- a-In–Ga–Zn–O with cation ratio In:Ga:Zn = 2:1:2, O atom (bonded to 3 In and 1 Ga; 2.87 Å from the defect) at an O vacancy holding two H (charge +2; as one H on metal and a hydroxyl; the missing O was bonded to 2 In, 1 Ga and 1 Zn; nearest metals Zn at 1.9 Å, In at 2.2 Å, Ga at 2.4 Å, In at 2.6 Å and Zn at 3.2 Å): HSE06 on r2SCAN geometries (remark: such values missed their lab check; a learned potential made the glass) ¹⁷O QCC (C_Q) -1.42 MHz
- reduced-density amorphous InGaZnO4 (ρ = 5.24 g cm⁻³), O atom (of a hydroxyl; neighbours Ga at 1.94 Å (which has 4 O), Zn at 2.11 Å (4 O), In at 2.24 Å (6 O); H at 0.974 Å; 0.97 Å from the defect) at interstitial H (charge +1; as a hydroxyl; nearest metals Ga at 2.3 Å, Zn at 2.6 Å, In at 2.6 Å, Zn at 3.1 Å and Zn at 3.4 Å): r2SCAN ΔSCF (remark: a learned potential made the glass; without the cell's charged background, about 0.2 eV higher per unit of positive charge) E_B(O 1s) − ⟨E_B(O 1s, defect-free film)⟩ 2.22 eV
- missing oxygen atom in amorphous In-Zn oxide with an In-to-Zn atomic ratio of 1:1, N = 162 atoms, sample 1: HISS (remark: a learned potential made the glass; not checked against measurements; corrected for the glass's own relaxation) +2/0 transition level depth below the conduction band edge, from the global-minimum site of each charge state 0.00 eV
- 4H-SiC, interstitial B atom, net spin moment: 1 μB for charge 0, 0 μB for charge -1: DD-r2SCAN (remark: one charge is never the lowest (negative U)) mass-weighted lattice relaxation ΔQ between the 0 and -1 charge states 2.10 amu^½ Å, maximum ionic displacement between the 0 and -1 charge states 0.35 Å
- AlN in P63mc, (01-12) surface, wurtzite structure, 18.3 Å slab, relaxed in the 1×1 cell, a corrugated cut whose sides interlock by 0.61 Å, with N outermost on both sides, on one of the slab's two faces, for the Al atom 1.29 Å below the outermost atom: DFT (r2SCAN) (remark: may depend on the slab's thickness) out-of-plane displacement Δz from the bulk site (positive outward) 0.01 Å, displacement parallel to the surface from the ideal bulk site 0.13 Å, Bader charge 1.88 e, closest Al-N contact 1.842 Å, on-site magnetic moment m 0.06 Bohr magnetons
- (11-25)[1-100] symmetric tilt grain boundary in hcp Ru: DFT (PBEsol) (remark: the same calculation in r2SCAN missed its lab check) grain boundary energy per unit area 2.286 J/m²
- hexagonal MoSi2, Si-site N, using elemental reference phases for the atomic chemical potentials: r2SCAN with HSE06 band edges (remark: an unsure finite-size correction; not checked against measurements) formation energy (E_F = E_g/2) 2.52 eV, energetically most favorable charge state, Fermi level halfway between VBM and CBM -5 e
- (101)-oriented alpha-cristobalite SiO2 with 4.9 Q3 Si-OH surface sites per nm², band of the Si-O stretch of OH bonded to Hf and Si (mixed with the motion of the slab's own bonds; one mode per cell) at the reacting site after the step O-H* + Hf(OMe)4 → O-Hf(OMe)3* + MeOH, cell area 1.6 nm²: rev-vdW-DF2 (remark: the product may have lower forms) mean internuclear distance r of the bonds taking part in the stretch 1.678 Å
- bare TiN(100) following chlorine adsorption, 5.6 × 10¹⁴ cm⁻² Cl added, removal of one surface atom as TiCl4(g), 0.71 nm² surface cell: r2SCAN+rVV10 (remark: not checked against measurements; an upper bound) lowest-energy removal cost among the sites examined, any ligands taken off the surface 5.19 eV
- single Cu atom adsorbed on Ir(110): DFT (PBEsol) (remark: the same calculation in r2SCAN+rVV10 missed its lab check on barriers) E_a for hopping along the fast-diffusion direction 0.666 eV, adatom migration barrier for hopping in the second most favorable direction 1.268 eV, surface exchange barrier 1.425 eV
- NH adsorbed on Mo(321): rev-vdW-DF2 nearest-neighbour N_ads–Mo_surf distance 2.06 Å, N–H bond length in the adsorbate 1.03 Å
- the gas-phase reaction MgBr2 → MgBr + Br: a collision-limit estimate on r2SCAN-D4//PBE0-D3(BJ) (remark: not checked against measurements) upper limit of log10 k∞ (k∞ in s⁻¹) at 200 °C -27.1, upper limit of log10 k∞ (k∞ in s⁻¹) at 300 °C -19.5, upper limit of log10 k∞ (k∞ in s⁻¹) at 400 °C -14.1
- argutite (GeO2), vacancy–F defect pair (V_Ge–F_O), charge -2, spin 1/2, about Cs symmetry, nucleus: Ge with 6 O at 1.77 to 1.95 Å, 3.36 Å from the atom with the most spin, mean of 2 alike: DD-PBE0 on HSE06 geometries germanium-73 quadrupole coupling constant (QCC) 47.1 MHz, Voronoi spin population of the atom -0.001 electrons
- Al in No. 225, (111) nanotwin three interplanar spacings thick, both interfaces combined: RPBE on r2SCAN geometries (remark: not checked against measurements) fault energy per unit area 105 mJ/m²
- Al–Si co-doped polar o-phase ZrO2 (Pca2_1) with Al on 12.5% and Si on 6.25% of cation sites, compensated by vacancies on 3.12% of O sites, zero stress, single Zr26Al4Si2O62 SQS, single domain, axis 1 ∥ long axis, axis 3 ∥ P (fluorite reference): DFT (r2SCAN) (remark: not checked against measurements; the polar phase is strongly distorted) 33 component of the piezoelectric stress tensor e -1.05 C/m2, 31 component of the piezoelectric stress tensor e -0.91 C/m2, 32 component of the piezoelectric stress tensor e -1.39 C/m2, 15 component of the piezoelectric stress tensor e -0.34 C/m2, 24 component of the piezoelectric stress tensor e 0.54 C/m2
- a-In–Ga–Zn–O with cation ratio In:Ga:Zn = 1:3:2, Zn atom (bonded to 5 O; 3.94 Å from the defect) at an O vacancy holding one H (charge +1; as H on metal; the missing O was bonded to 3 Ga; nearest metals Ga at 1.7 Å, Ga at 1.9 Å, Ga at 2.0 Å, Zn at 3.5 Å and Zn at 3.5 Å): LAK on r2SCAN geometries (remark: such values missed their lab check; a learned potential made the glass) ⁶⁷Zn NMR quadrupolar coupling parameter C_Q -12.1 MHz